Calculated properties

Formula  System  Theory  Remark  Result
amorphous In-Zn oxide (In:Zn = 2:1)  In atom (bonded to 4 O; to 5 O without the defect; 2.55 Å from the defect) at an O vacancy holding one H (charge +1; as H on metal; the missing O was bonded to 2 In and 2 Zn; nearest metals In at 2.1 Å, Zn at 2.2 Å, Zn at 2.6 Å, In at 2.6 Å and Zn at 3.3 Å)  DFT (r2SCAN)  such values missed their lab check, which had only other elements; a learned potential made the glass  quadrupole coupling C_Q of ¹¹⁵In 337 MHz; field-gradient asymmetry η 0.33
surface decomposition of SiH2Cl2* to SiHCl2* + H* on the Si termination of Mo5Si3(110)  -  rev-vdW-DF2  not checked against measurements  reaction energy (each species adsorbed separately) -0.76 eV